DFT results

DFT-r2SCAN gives epsilon1-copper germanide (Pmmn) a total magnetic moment per atom of 0.00 Bohr magnetons per atom.